DFT results

Ti2CoCu [P4mm] by PBEsol (remark: without LO-TO splitting) => highest optical phonon frequency at Γ 288 1/cm
Ga$_3$Al$_5$PAs$_7$ [Pm] by HSE06 => computed max. energy gap near E$_F$ 2.011 eV, computed HOMO-LUMO energy gap ΔE$_{HL}$ 2.011 eV
Nb$_2$Ru intermetallic [I4/mmm], neutral Vac$_{Ru}$ center, 27-atom cell by PBEsol => DOS near E$_F$ (about ±0.4 eV) 0.894 states/eV per atom
In$_2$Sb$_2$Se$_3$Te$_3$ [P1], two-dimensional crystal, 1 layer by PBEsol+D3(BJ) (remark: doubtful) => vacuum work function 5.3 eV
La$_2$ZnSi (lanthanum zinc silicide) [P2$_1$/m], neutral Zn$_{La}$ center (next to 4 Si and 3 Zn), 32-atom cell by BEEF-vdW => DOS near E$_F$ (about ±0.4 eV) 0.963 states/eV per atom
Hf$_5$Ru$_6$Sn intermetallic [Immm], (001) surface plane, 20.4 Å film by optB88-vdW (remark: doubtful: it includes the strain energy of another functional's geometry) => specific surface energy 2.7 J/m2
PbTe$_3$ (lead telluride) [P4/nmm], (100) surface plane, 8.9 Å film by PBEsol (remark: doubtful) => DOS near E$_F$ (about ±0.2 eV) 0.406 states/eV per atom
Sb$_2$SnTe$_4$Se [P1] by MS-B86bl (remark: doubtful) => directionally averaged hole effective mass (harmonic mean) 0.425 m_e